First-principles data

r2SCAN run on CuTiHf in P4/nmm, #129 finished: net magnetic moment μ = 0.00 μB/atom
the study of a defect (r2SCAN, against HSE06's band edges) run on AlZn2CuSe4 in I-42m, #121, C at an interstitial site finished: formation energy of the defect with the Fermi level at mid-gap, under growth conditions that favour it = 4.89 eV, interstitial E_f at EF = Eg/2 (elemental chemical potential) = 4.89 eV
r2SCAN run on Al2Ca5Si3O14 in C2/c, #15 finished: density = 3.74 g/cc, signed distance to the hull of all other phases (positive above) = 57 meV atom⁻¹, atomization energy per atom = 6.24 eV atom⁻¹
r2SCAN+rVV10 run on NiAsS3 in C2/m, #12 finished: exfoliation energy = 19.5 meV/Å², exfoliation energy per unit area without the van der Waals term = 4.15 meV/Å²
r2SCAN+rVV10, against HSE06's band edges run on SbS2 in C2/m, Ge on Sb's site finished: donor ionization energy ΔED from the conduction band edge = 1.47 eV, acceptor CTL w.r.t. VBM = 0.25 eV, deepest defect level measured from the nearest band edge = 0.25 eV
HSE06 run on MgHgTeSe in R3m finished: calculated band gap = 1.04 eV
r2SCAN run on Al3Fe5(1 1 0) surface in Im-3m, #229 finished: r²SCAN ΔE_ads(O) = -1.275 eV
r2SCAN run on Rh12BaSi6 in R-3m, #166 finished: density = 8.74 g/cc, signed distance to the hull of all other phases (positive above) = -25 meV atom⁻¹, atomization energy per atom = 5.77 eV atom⁻¹, density of states at the Fermi level = 0.51 per eV per atom
PBEsol run on PrNb2Ir2 in I4/mmm finished: density = 11.49 g/cc, signed distance to the hull of all other phases (positive above) = 17 meV atom⁻¹, density of states at the Fermi level = 0.62 per eV per atom
r2SCAN+rVV10 run on anti-K2NiF4-type Ba4As2O finished: shear modulus = 25 GPa, E = 62 GPa
r2SCAN run on yttrium digermanate in P21/c, #14 finished: density = 4.69 g/cc, signed distance to the hull of all other phases (positive above) = 61 meV atom⁻¹, atomization energy per atom = 6.05 eV atom⁻¹
r2SCAN run on Mo4Zr16C19 in R3m, #160, non-spin-polarized finished: density = 6.91 g/cc, atomization energy per atom = 7.43 eV atom⁻¹, density of states at the Fermi level = 0.275 per eV per atom